Simulation summary

complex of one oxygen vacancy and 2 fluorine atoms near the a-HfO2/a-InGa3Zn2O8 interface (1.0 Å into the amorphous HfO2 from interface 1) was studied in HSE06 hybrid DFT (remark: one site in one model; includes a wider rearrangement of the stack; a lower structure may be missing; not checked against measurements), where its binding energy (positive if bound) relative to 2 separate atoms of interstitial F 4.0 Å into the amorphous HfO2 (Fermi level at the VBM of amorphous InGa3Zn2O8) equals -1.81 eV, its binding energy (positive if bound) relative to 2 separate atoms of interstitial F 4.0 Å into the amorphous HfO2 (Fermi level at mid-gap of amorphous InGa3Zn2O8) equals 1.84 eV and its binding energy (positive if bound) relative to 2 separate atoms of interstitial F 4.0 Å into the amorphous HfO2 (Fermi level at the CBM of amorphous InGa3Zn2O8) equals 2.19 eV.